DFT results

ScRuSn4 (No. 140) by r²SCAN => imaginary dielectric function ε2 (interband only) at 0.5 eV 88, imaginary dielectric function ε2 (interband only) at 0.75 eV 38, imaginary dielectric function ε2 (interband only) at 1 eV 22, imaginary dielectric function ε2 (interband only) at 1.25 eV 25, imaginary dielectric function ε2 (interband only) at 1.5 eV 29, imaginary dielectric function ε2 (interband only) at 2 eV 24
ZrTa3Ni2 (No. 42) by r²SCAN => imaginary dielectric function ε2 (interband only) at 3 eV 17, imaginary dielectric function ε2 (interband only) at 5 eV 11